Relaxed structures from a DFT study of CH3CO adsorbed on Ni-terminated δ-Ni2Si(100) (axes b < a < c) precovered with 15.3 Si per nm²

They can include metastable forms and reference structures, such as a clean host or a free molecule. Learned potentials proposed many of the starting structures, and made any amorphous part.

A slab (C2H3Ni48OSi40), relaxed in rev-vdW-DF2 with the first 32 atoms held:
94
Lattice="10.2355 0 0 -0.551 10.2207 0 0 0 25" pbc="T T F"
Ni 0.311 1.679 6
Ni 7.85 4.234 6
Ni 5.154 6.789 6
Ni 2.457 9.344 6
Ni 4.737 0.949 6.646
Ni 2.041 3.504 6.646
Ni 9.58 6.059 6.646
Ni 6.883 8.614 6.646
Si 9.008 0.055 6.872
Si 6.311 2.61 6.872
Si 3.615 5.165 6.872
Si 0.918 7.72 6.872
Si 2.542 1.332 7.232
Si -0.155 3.887 7.232
Si 7.384 6.443 7.232
Si 4.687 8.998 7.232
Ni 8.507 2.226 7.459
Ni 5.81 4.782 7.459
Ni 3.114 7.337 7.459
Ni 0.417 9.892 7.459
Ni 6.777 0.401 8.104
Ni 4.081 2.956 8.104
Ni 1.384 5.511 8.104
Ni 8.923 8.067 8.104
Ni 0.762 2.154 8.508
Ni 8.3 4.709 8.508
Ni 5.604 7.264 8.508
Ni 2.907 9.819 8.508
Ni 9.268 0.329 9.154
Ni 6.571 2.884 9.154
Ni 3.874 5.439 9.154
Ni 1.178 7.994 9.154
Si 5.005 1.232 9.318
Si 2.3 3.788 9.285
Si 9.849 6.342 9.33
Si 7.145 8.891 9.274
Si 8.779 2.488 9.699
Si 6.063 5.06 9.728
Si 3.37 7.623 9.694
Si 0.689 10.165 9.705
Ni 2.804 1.61 9.902
Ni 0.107 4.169 9.913
Ni 7.649 6.718 9.897
Ni 4.938 9.278 9.908
Ni 7.283 0.87 10.645
Ni 4.528 3.467 10.624
Ni 1.889 6.054 10.675
Ni 9.416 8.604 10.662
Ni 7.815 4.131 11.03
Ni 0.229 1.563 11.1
Ni 5.001 6.693 11.132
Ni 2.332 9.197 11.191
Ni 1.996 3.522 11.55
Ni 6.832 8.554 11.506
Ni 4.684 0.874 11.598
Ni 9.462 5.997 11.593
Si 6.25 2.497 11.923
Si 0.795 7.626 12.032
Si 2.47 1.331 12.116
Si 10.003 3.817 12.137
Si 3.543 5.096 12.091
Si 7.265 6.38 12.125
Si 4.634 8.888 12.131
Si 8.372 10.177 12.108
Ni 5.87 4.667 12.524
Ni 8.463 2.205 12.619
Ni 0.385 9.934 12.752
Ni 3.123 7.289 12.864
Ni 6.737 0.179 13.115
Ni 4.017 2.884 13.088
Ni 1.175 5.491 13.115
Ni 8.734 7.986 13.077
Si 2.407 9.363 13.671
Si 0.29 1.705 13.774
Si 5.041 6.501 13.856
Si 4.597 0.818 14.145
Si 1.926 3.434 14.067
Si 9.213 5.573 14.138
Si 7.557 3.791 14.178
Si 6.621 8.29 14.21
Si 1.743 7.19 14.729
Si 7.912 1.437 14.814
Si 5.287 4.314 14.79
Si -0.151 8.858 14.776
C 9.743 1.174 15.48
Si 3.73 2.664 15.508
Si 8.414 7.329 15.5
Si 0.976 5.133 15.562
Si 5.732 10.132 15.559
O 9.596 10.076 15.836
H 9.629 3.082 16.54
C 10.005 2.059 16.686
H 0.849 2.108 16.911
H 9.489 1.629 17.56

A slab (C2H3Ni48OSi40), relaxed in rev-vdW-DF2 with the first 32 atoms held:
94
Lattice="10.2355 0 0 -0.551 10.2207 0 0 0 25" pbc="T T F"
Ni 0.311 1.679 6
Ni 7.85 4.234 6
Ni 5.154 6.789 6
Ni 2.457 9.344 6
Ni 4.737 0.949 6.646
Ni 2.041 3.504 6.646
Ni 9.58 6.059 6.646
Ni 6.883 8.614 6.646
Si 9.008 0.055 6.872
Si 6.311 2.61 6.872
Si 3.615 5.165 6.872
Si 0.918 7.72 6.872
Si 2.542 1.332 7.232
Si -0.155 3.887 7.232
Si 7.384 6.443 7.232
Si 4.687 8.998 7.232
Ni 8.507 2.226 7.459
Ni 5.81 4.782 7.459
Ni 3.114 7.337 7.459
Ni 0.417 9.892 7.459
Ni 6.777 0.401 8.104
Ni 4.081 2.956 8.104
Ni 1.384 5.511 8.104
Ni 8.923 8.067 8.104
Ni 0.762 2.154 8.508
Ni 8.3 4.709 8.508
Ni 5.604 7.264 8.508
Ni 2.907 9.819 8.508
Ni 9.268 0.329 9.154
Ni 6.571 2.884 9.154
Ni 3.874 5.439 9.154
Ni 1.178 7.994 9.154
Si 4.996 1.222 9.282
Si 2.303 3.78 9.302
Si 9.842 6.341 9.279
Si 7.149 8.896 9.315
Si 8.784 2.485 9.74
Si 6.067 5.064 9.702
Si 3.358 7.624 9.722
Si 0.685 10.167 9.681
Ni 2.796 1.603 9.918
Ni 0.11 4.163 9.897
Ni 7.651 6.733 9.895
Ni 4.946 9.272 9.909
Ni 7.26 0.879 10.618
Ni 4.549 3.441 10.613
Ni 1.836 6.04 10.651
Ni 9.458 8.605 10.709
Ni 7.779 4.191 11.043
Ni 5.085 6.734 11.061
Ni 2.302 9.252 11.146
Ni 0.276 1.504 11.171
Ni 9.543 6.025 11.51
Ni 4.716 0.925 11.552
Ni 1.977 3.481 11.575
Ni 6.85 8.552 11.59
Si 3.551 5.095 11.92
Si 6.247 2.553 11.958
Si 8.394 10.186 12.037
Si 10.011 3.85 12.129
Si 7.327 6.349 12.108
Si 0.829 7.634 12.149
Si 4.63 8.957 12.139
Si 2.499 1.276 12.153
Ni 8.467 2.252 12.498
Ni 5.778 4.76 12.556
Ni 3.127 7.29 12.588
Ni 0.424 9.866 12.898
Ni 6.768 0.299 13.091
Ni 3.95 2.913 13.099
Ni 1.166 5.473 13.135
Ni 8.819 7.814 13.132
Si 2.523 9.304 13.796
Si 0.115 1.539 13.896
Si 4.89 6.522 14.008
Si 4.667 0.851 14.061
Si 1.794 3.279 14.112
Si 7.612 3.95 14.079
Si 6.54 8.334 14.079
Si 9.276 5.754 14.285
Si 8.117 1.681 14.758
Si 5.311 4.25 14.783
Si 2.539 6.591 14.767
Si -0.366 9.053 14.858
Si 6.519 0.087 15.484
Si 3.738 2.601 15.5
C 2.205 8.357 15.488
Si 0.998 4.989 15.567
Si 8.197 7.586 15.587
O 0.843 8.507 15.877
H 4.141 8.502 16.483
C 3.079 8.715 16.673
H 2.981 9.783 16.933
H 2.761 8.115 17.543

A slab (C2H3Ni48OSi40), relaxed in rev-vdW-DF2 with the first 32 atoms held:
94
Lattice="10.2355 0 0 -0.551 10.2207 0 0 0 25" pbc="T T F"
Ni 0.311 1.679 6
Ni 7.85 4.234 6
Ni 5.154 6.789 6
Ni 2.457 9.344 6
Ni 4.737 0.949 6.646
Ni 2.041 3.504 6.646
Ni 9.58 6.059 6.646
Ni 6.883 8.614 6.646
Si 9.008 0.055 6.872
Si 6.311 2.61 6.872
Si 3.615 5.165 6.872
Si 0.918 7.72 6.872
Si 2.542 1.332 7.232
Si -0.155 3.887 7.232
Si 7.384 6.443 7.232
Si 4.687 8.998 7.232
Ni 8.507 2.226 7.459
Ni 5.81 4.782 7.459
Ni 3.114 7.337 7.459
Ni 0.417 9.892 7.459
Ni 6.777 0.401 8.104
Ni 4.081 2.956 8.104
Ni 1.384 5.511 8.104
Ni 8.923 8.067 8.104
Ni 0.762 2.154 8.508
Ni 8.3 4.709 8.508
Ni 5.604 7.264 8.508
Ni 2.907 9.819 8.508
Ni 9.268 0.329 9.154
Ni 6.571 2.884 9.154
Ni 3.874 5.439 9.154
Ni 1.178 7.994 9.154
Si 5.009 1.235 9.33
Si 2.297 3.789 9.29
Si 9.846 6.336 9.306
Si 7.144 8.901 9.281
Si 8.78 2.497 9.657
Si 3.379 7.622 9.667
Si 0.672 10.172 9.735
Si 6.08 5.04 9.769
Ni 2.799 1.613 9.895
Ni 0.099 4.164 9.926
Ni 7.644 6.723 9.885
Ni 4.951 9.29 9.912
Ni 4.537 3.43 10.609
Ni 9.382 8.586 10.632
Ni 7.321 0.943 10.712
Ni 1.886 6.038 10.657
Ni 0.142 1.597 11.133
Ni 4.994 6.735 11.102
Ni 2.386 9.183 11.121
Ni 7.828 3.984 11.157
Ni 6.839 8.564 11.518
Ni 4.648 0.881 11.602
Ni 1.978 3.519 11.558
Ni 9.463 5.993 11.557
Si 3.528 5.104 12.045
Si 0.802 7.612 11.974
Si 2.433 1.35 12.109
Si 6.244 2.47 12.064
Si 7.284 6.389 12.116
Si 4.619 8.882 12.118
Si 8.366 10.18 12.132
Si 9.991 3.789 12.163
Ni 5.81 4.732 12.41
Ni 0.41 9.879 12.571
Ni 3.094 7.274 12.868
Ni 8.534 2.147 13.02
Ni 6.665 0.17 13.114
Ni 4.023 2.914 13.078
Ni 1.142 5.458 13.114
Ni 8.773 8.002 13.084
Si 2.4 9.354 13.592
Si 5.028 6.508 13.834
Si 0.397 1.562 13.889
Si 7.576 4.041 13.907
Si 4.531 0.845 14.116
Si 1.924 3.409 14.095
Si 9.214 5.776 14.132
Si 6.603 8.305 14.183
Si 5.357 4.325 14.739
Si 1.736 7.139 14.725
Si -0.02 8.903 14.74
Si 7.872 1.159 14.923
C 0.221 0.464 15.513
Si 3.792 2.735 15.505
Si 8.44 7.543 15.529
Si 0.9 5.089 15.569
Si 5.524 10.057 15.595
O 9.079 0.53 15.904
H 2.15 0.651 16.5
C 1.081 0.796 16.715
H 0.932 1.842 17.034
H 0.804 0.136 17.554

A slab (Ni48Si40), relaxed in rev-vdW-DF2 with the first 32 atoms held:
88
Lattice="10.2355 0 0 -0.551 10.2207 0 0 0 25" pbc="T T F"
Ni 0.311 1.679 6
Ni 7.85 4.234 6
Ni 5.154 6.789 6
Ni 2.457 9.344 6
Ni 4.737 0.949 6.646
Ni 2.041 3.504 6.646
Ni 9.58 6.059 6.646
Ni 6.883 8.614 6.646
Si 9.008 0.055 6.872
Si 6.311 2.61 6.872
Si 3.615 5.165 6.872
Si 0.918 7.72 6.872
Si 2.542 1.332 7.232
Si -0.155 3.887 7.232
Si 7.384 6.443 7.232
Si 4.687 8.998 7.232
Ni 8.507 2.226 7.459
Ni 5.81 4.782 7.459
Ni 3.114 7.337 7.459
Ni 0.417 9.892 7.459
Ni 6.777 0.401 8.104
Ni 4.081 2.956 8.104
Ni 1.384 5.511 8.104
Ni 8.923 8.067 8.104
Ni 0.762 2.154 8.508
Ni 8.3 4.709 8.508
Ni 5.604 7.264 8.508
Ni 2.907 9.819 8.508
Ni 9.268 0.329 9.154
Ni 6.571 2.884 9.154
Ni 3.874 5.439 9.154
Ni 1.178 7.994 9.154
Si 4.999 1.225 9.301
Si 2.302 3.78 9.301
Si 9.841 6.335 9.3
Si 7.144 8.89 9.301
Si 8.768 2.503 9.715
Si 6.072 5.058 9.715
Si 3.375 7.613 9.715
Si 0.678 10.168 9.715
Ni 2.805 1.61 9.905
Ni 0.108 4.165 9.905
Ni 7.647 6.72 9.905
Ni 4.95 9.275 9.905
Ni 7.251 0.901 10.637
Ni 4.554 3.456 10.637
Ni 1.858 6.011 10.636
Ni 9.396 8.566 10.636
Ni 0.262 1.627 11.075
Ni 7.801 4.182 11.074
Ni 5.104 6.737 11.075
Ni 2.408 9.293 11.075
Ni 4.72 0.93 11.576
Ni 2.023 3.485 11.575
Ni 9.562 6.04 11.575
Ni 6.865 8.595 11.576
Si 8.958 0.002 11.99
Si 6.261 2.558 11.99
Si 3.564 5.112 11.991
Si 0.868 7.668 11.989
Si 2.509 1.297 12.139
Si -0.189 3.852 12.139
Si 7.351 6.407 12.139
Si 4.654 8.962 12.14
Ni 8.506 2.226 12.551
Ni 5.81 4.781 12.55
Ni 3.112 7.336 12.55
Ni 0.416 9.891 12.551
Ni 6.69 0.31 13.131
Ni 3.994 2.865 13.131
Ni 1.297 5.419 13.131
Ni 8.836 7.974 13.131
Si 0.105 1.462 14.026
Si 7.645 4.018 14.025
Si 4.949 6.573 14.026
Si 2.252 9.127 14.025
Si 4.515 0.714 14.138
Si 1.818 3.268 14.138
Si 9.356 5.825 14.138
Si 6.66 8.38 14.138
Si 8.009 1.704 14.771
Si 5.313 4.258 14.77
Si 2.617 6.811 14.77
Si -0.079 9.368 14.77
Si 6.439 0.045 15.526
Si 3.742 2.599 15.526
Si 1.045 5.154 15.526
Si 8.586 7.711 15.526
